{"compound": "MnFeI₄", "space_group": "P4̄2c", "method": "r2SCAN+U+rVV10", "shortest Fe–I distance [Å]": 2.66, "shortest Mn–I distance [Å]": 2.72}
{"compound": "Rb₂Zn₂Te₂S", "space_group": "C2/m", "method": "HSE", "calculated minimum direct band gap [eV]": 2.68, "calculated Eg (with SOC) [eV]": 2.25, "calculated Eg^dir (with SOC) [eV]": 2.57}
{"compound": "Mg₂ZrZn", "space_group": "P4mm", "method": "r²SCAN", "λ_dip (reflectance) [nm]": 700, "reflectivity at the dip [%]": 55}
{"compound": "BiSeAt", "space_group": "P3m1", "method": "r2SCAN+rVV10", "shortest Bi–Se distance [Å]": 2.87, "shortest Bi–At distance [Å]": 3.31}
{"compound": "quadruple perovskite PrMn₇O₁₂", "space_group": "C2/m", "method": "r2SCAN+U", "E_form [eV per atom]": -2.25}
{"compound": "LaRh₅Ge₂", "space_group": "Immm", "method": "r²SCAN", "C44 [GPa]": 37.0, "C55 [GPa]": 101, "C66 [GPa]": 51.4}
{"compound": "Hf₃Ir₂Si₃", "space_group": "Cmcm", "method": "r²SCAN", "ratio of absorption cross-section to particle volume for a small sphere suspended in water at wavelengths of 400 to 700 nm [μm²/μm³]": 11, "ratio of absorption cross-section to particle volume for a small sphere suspended in water at wavelengths of 700 to 1350 nm [μm²/μm³]": 5.8}
{"compound": "Y₃RhPd₂Sn₃", "space_group": "P6̄2m", "system": "Mössbauer hyperfine parameters of 119Sn", "method": "r²SCAN", "tin isomer shift referenced to SnO₂ or CaSnO₃ [mm/s]": 1.67, "QS(Sn) [mm/s]": 0.40, "Vzz at the Sn nucleus [×10²¹ V/m²]": -4.85, "η of the EFG at Sn": 0.07}
{"compound": "CaPd₅In₂", "space_group": "I4/mmm", "method": "r²SCAN", "n(Pd 4d) per atom summed over filled states": 9.5, "centroid of the occupied Pd 4d PDOS (EF = 0) [eV]": -2.79, "n(In 5s) per atom summed over filled states": 1.0, "centroid of the occupied In 5s PDOS (EF = 0) [eV]": -6.59, "n(In 5p) per atom summed over filled states": 2.1, "centroid of the occupied In 5p PDOS (EF = 0) [eV]": -3.81}
{"compound": "antiperovskite Ca₃PbO", "space_group": "Pm3̄m", "method": "r²SCAN", "dE_g/dP [meV/GPa]": -22.4, "calculated change in band gap per unit volumetric strain [eV]": 1.30, "calculated direct band gap deformation potential ∂Eg,dir/∂ln V [eV]": 1.30, "bulk modulus B [GPa]": 58.0}
{"compound": "Ca3MgAl8", "space_group": "R3m", "method": "r²SCAN", "spectral width of the indefinite-permittivity range [eV]": 0.00, "interband ε2 averaged over 800–2500 nm": 37}
{"compound": "NaLiFeCl₄", "space_group": "Imma", "method": "r2SCAN+U shifted to the HSE06 gap", "refractive index n along [100] at λ = 589 nm": 1.72, "refractive index at 589 nm for light polarized along b": 1.71, "refractive index nc at 589 nm": 1.71}
{"compound": "AgIn₄SbSe₈", "space_group": "R3m", "method": "r2SCAN+rVV10", "rigidity modulus [GPa]": 13.2, "tensile modulus [GPa]": 36.8, "Poisson ratio": 0.40, "mass per unit volume [g cm⁻³]": 5.85, "bulk modulus B [GPa]": 59.5, "universal anisotropy index A^U": 2.6}
{"compound": "AgPd2Te4", "space_group": "P2/m", "method": "r2SCAN+rVV10", "bare Drude plasma energy [eV]": 3.44, "minimum unscreened plasma energy over polarizations [eV]": 3.14, "lowest plasmon energy ħω_pl [eV]": 16.26, "−ε1/ε2 at 633 nm": 0.47, "opaque-surface solar absorptance α_sol [%]": 38, "VLT (10 nm film) [%]": 26}
{"compound": "C₁₃H₁₃N₃O₃", "space_group": "P1̄", "method": "r2SCAN with spin–orbit coupling", "magnitude of the valence-band spin splitting [meV]": 0.00, "k-linear spin-splitting coefficient of the valence band [eV Å]": 0.00, "spin-orbit-induced spin splitting in the conduction band [meV]": 0.00, "spin-splitting strength α in the conduction band [eV Å]": 0.00}
{"compound": "pyrochlore bismuth tin oxide", "space_group": "Fd3̄m", "method": "r²SCAN", "bulk-to-shear modulus ratio": 2.20, "longitudinal wave speed cL [km s⁻¹]": 5.76, "shear-wave speed cs [km s⁻¹]": 3.06, "average sound speed v_avg [km s⁻¹]": 3.42, "Debye temperature TD [K]": 427, "amorphous limit of the lattice thermal conductivity [W/(m·K)]": 1.2}